| Compound | Symmetry | System | Theory | Result | measured |
|---|---|---|---|---|---|
| GaAl$_2$N$_3$ | Imm2 | -2% (001) biaxial strain | DFT (r2SCAN) | wavenumber of the lowest-lying optical phonon at the Brillouin zone centre (negative if imaginary) 217.5 cm-1; κ$_l$,avg (300 K) 131.1 W m⁻¹ K⁻¹; average lattice thermal conductivity of the isotopically pure crystal at 300 K 138.3 W m⁻¹ K⁻¹ | - |
| FrFeF6 | R-3 | - | HISS | wavenumber of the lowest-lying optical phonon at the Brillouin zone centre (negative if imaginary) 10.14 cm-1 | - |
| Nb$_3$VCN$_2$ | Immm | - | DFT (PBEsol) | wavenumber of the lowest-lying optical phonon at the Brillouin zone centre (negative if imaginary) 164.1 cm-1; electron-phonon coupling strength λ 0.714; average distance an electron travels between collisions at 300 K 3.058 nm | - |
| Ti$_2$GaN | R3m | - | hybrid DFT (HSE06) | wavenumber of the lowest-lying optical phonon at the Brillouin zone centre (negative if imaginary) 122.0 cm-1 | - |
| potassium niobate | R$\bar{3}$ | - | DFT (PBEsol) | wavenumber of the lowest-lying optical phonon at the Brillouin zone centre (negative if imaginary) 114.3 cm-1; κ$_l$,avg (300 K) 3.596 W m⁻¹ K⁻¹; phonon thermal conductivity perpendicular to the c-axis at 300 K 4.434 W m⁻¹ K⁻¹; κ$_L$ along the c axis at 300 K 1.920 W m⁻¹ K⁻¹; average lattice thermal conductivity of the isotopically pure crystal at 300 K 3.602 W m⁻¹ K⁻¹ | KNbO3 (orthorhombic, Amm2): thermal conductivity = 4 W/(m K) |
| KRbNaBiF$_6$ | F$\bar{4}$3m | - | SevenNet-l3i5 (machine-learned potential) | wavenumber of the lowest-lying optical phonon at the Brillouin zone centre (negative if imaginary) -79.71 cm-1 | - |
| In2Ga2AlAs5 | Imm2 | - | DFT (r2SCAN) | wavenumber of the lowest-lying optical phonon at the Brillouin zone centre (negative if imaginary) 52.23 cm-1 | - |
| HfPdAgAl | F-43m | - | DFT (r2SCAN) | wavenumber of the lowest-lying optical phonon at the Brillouin zone centre (negative if imaginary) 99.58 cm-1 | - |
| B$_5$PAs$_3$Sb | R3m | - | DFT (PBEsol) | wavenumber of the lowest-lying optical phonon at the Brillouin zone centre (negative if imaginary) 82.41 cm-1; mean electronic dielectric constant ε$_∞$ 10.17; κ$_l$,avg (300 K) 232.4 W m⁻¹ K⁻¹; phonon thermal conductivity perpendicular to the c-axis at 300 K 305.2 W m⁻¹ K⁻¹; average lattice thermal conductivity of the isotopically pure crystal at 300 K 259.1 W m⁻¹ K⁻¹; directionally averaged long-wavelength refractive index 3.189 | - |
| Pd$_2$AuCu$_3$ | P4/mmm | - | hybrid DFT (HSE06) | wavenumber of the lowest-lying optical phonon at the Brillouin zone centre (negative if imaginary) 85.70 cm-1 | - |
| RuNi$_8$ | I4/mmm | - | DFT (r2SCAN) | wavenumber of the lowest-lying optical phonon at the Brillouin zone centre (negative if imaginary) 166.2 cm-1 | - |
| BaZnSi | P$\bar{6}$m2 | - | HSE12 | wavenumber of the lowest-lying optical phonon at the Brillouin zone centre (negative if imaginary) 100.0 cm-1 | - |